Calculated properties

[PBEsol] RbFeCl3 in #194: mean atomic volume = 24.2 Å^3/atom
[rigid-ion Morse (force field)] ordered Si0.75Ge0.25O2 in #71: mean atomic volume = 8.6 Å^3/atom
[r²SCAN] TaW2Si6 in #12: mean atomic volume = 13.8 Å^3/atom
[Stillinger-Weber (force field)] Zn3Hg3S4Se2 in #1: mean atomic volume = 23.4 Å^3/atom